{"formula": "orthorhombic NiGe", "sg": "Pnma", "case": "+0.8% biaxial strain in the (010) plane", "xc": "r2SCAN+SOC", "density of states within about 0.2 eV of the Fermi level [states/eV per atom]": 0.313, "energy relative to the unstrained cell [meV/atom]": 0.749, "mean in-plane stress, positive in tension [GPa]": 1.098}
{"formula": "CoMo", "sg": "P4/mmm", "case": "lattice fixed to that of MoIr", "xc": "PBEsol", "lowest optical phonon at the zone centre (negative if imaginary) [cm⁻¹]": 116.9}
{"formula": "Co3Si", "sg": "P63/mmc", "xc": "HSE06", "lowest optical phonon at the zone centre (negative if imaginary) [cm⁻¹]": -27.18}
{"formula": "MgGa2SiSb4", "sg": "I-42m", "xc": "r2SCAN+D3(BJ)-ATM", "remark": "doubtful", "mean electron effective mass [m_e]": 0.06}
{"formula": "Al4Cu2Rh", "sg": "Cmmm", "xc": "PBEsol", "lowest optical phonon at the zone centre (negative if imaginary) [cm⁻¹]": 100.4, "electron-phonon coupling constant λ": 0.216, "electrons' mean free path at 300 K [nm]": 20.69}
{"formula": "ordered Zr0.5Ti0.5Fe", "sg": "P4/mmm", "xc": "PBEsol", "lowest optical phonon at the zone centre (negative if imaginary) [cm⁻¹]": 118.3}
{"formula": "HfCo2Si2", "sg": "I4/mmm", "xc": "WC", "density of states within about 0.2 eV of the Fermi level [states/eV per atom]": 0.501}
{"formula": "Ga4CdSb4Se", "sg": "R3m", "xc": "HSE06", "theoretical band gap [eV]": 0.7}
{"formula": "Al3CuAu2Y3", "sg": "P-62m", "xc": "HISS", "density of states within about 0.2 eV of the Fermi level [states/eV per atom]": 0.316}
{"formula": "delafossite CuYO2", "sg": "R-3m", "case": "under uniaxial strain of +2% in the [11-20] direction, other dimensions fixed", "xc": "r2SCAN", "remark": "without LO-TO splitting", "highest zone-center phonon frequency [cm-1]": 667}
{"formula": "CdSe", "sg": "Fm-3m", "case": "+1% (001) biaxial strain", "xc": "HSE12", "remark": "doubtful", "theoretical smallest direct gap [eV]": 1.998, "measured": "unstrained CdSe (hexagonal, P63mc): band gap 1.7 eV"}
{"formula": "La3TaO7", "sg": "C2221", "xc": "r2SCAN", "remark": "without LO-TO splitting", "highest zone-center phonon frequency [cm-1]": 815}